Calculated properties

monoclinic HfO4Zr [#4], C_{i}, chemically ordered alloy / r²SCAN (remark: the spin is unsure; a lower state may be missing) / μ_C in the PAW sphere at defect charge state q = +1: 0.32 Bohr magnetons / μ_C in the PAW sphere at defect charge state q = -1: 0.37 Bohr magnetons
rhombohedral FOY [#166], C_{F} / r²SCAN (remark: the spin is unsure) / μ_C in the PAW sphere at defect charge state q = +1: 0.73 Bohr magnetons / μ_C in the PAW sphere at defect charge state q = -1: 0.78 Bohr magnetons / μ_C in the PAW sphere at defect charge state q = -2: 0.37 Bohr magnetons
monoclinic Al7InN8 [#8], C_{N}, chemically ordered alloy, 2a site, 4 Al neighbors, mean bond length 1.92 Å / r²SCAN (remark: the spin is unsure; this charge state isn't settled) / μ_C in the PAW sphere at defect charge state q = +4: 0.22 Bohr magnetons / μ_C in the PAW sphere at defect charge state q = +1: 0.60 Bohr magnetons / μ_C in the PAW sphere at defect charge state q = 0: 0.32 Bohr magnetons
monoclinic HfO2 [P21/c], C on O's site, on the 4e site with 3 Hf + 1 O neighbours at a mean 2.19 Å / r²SCAN (remark: the spin is unsure; this charge state isn't settled) / μ_C in the PAW sphere at defect charge state q = +3: 0.32 Bohr magnetons / μ_C in the PAW sphere at defect charge state q = +1: 0.35 Bohr magnetons / μ_C in the PAW sphere at defect charge state q = 0: 0.74 Bohr magnetons / μ_C in the PAW sphere at defect charge state q = -1: 0.33 Bohr magnetons